DFT results

With PET-OMat-S (machine-learned potential), we obtain for Ga substituting for Zn in CaZnTeO5 [C2/c] (1 in 4) a substitution energy of -0.66 eV. With PET-OMat-S (machine-learned potential), we obtain for Pb2Sn4ZnHgSe8 [C2/m] a Debye temperature from elastic constants of 166.8 K. With DFT-HSE06, we obtain for the (110) face of CrPd4 [I4/m] (12.9 Å thick) (remark: not the ground state) a DOS near E_F (about ±0.2 eV) of 0.517 states/eV per atom, a near-E_F spin polarization of 54.89 % and a largest single-site spin moment (m_max) of 3.606 Bohr magnetons. With MN15, we obtain for substitutional As on the Te site (next to 3 Ba, 2 Ca and 1 Sr) in Ba2SrCaTe4 [P2/m] (4.17% As substitution) (remark: doubtful) a theoretical largest gap near E_F of 2.708 eV. With DFT-PBEsol, we obtain for Y3Au3Ag3InGa2 [Imm2] a mean interatomic distance between gallium and its 8 nearest neighbouring atoms of 2.900 Å. Calculations on substitutional Ge on the Si site in YMo2Si2C [P4/mmm] (on 1 of 16 sublattice sites) with PBEsol+DMFT yield a largest long-lived d-shell local moment in the paramagnetic state of 0.117 Bohr magnetons and a maximum instantaneous local moment of a d shell of 1.717 Bohr magnetons. Calculations on PuZnPd [Imma] with PBEsol+SOC yield a magnetization M of 1.73 μB per atom. Calculations on a neutral vacant As site in BaMnFeAs2 [I-4m2] (cell size N_atoms = 25) with PBEsol+DMFT yield a largest long-lived d-shell local moment in the paramagnetic state of 3.816 Bohr magnetons and a maximum instantaneous local moment of a d shell of 3.918 Bohr magnetons.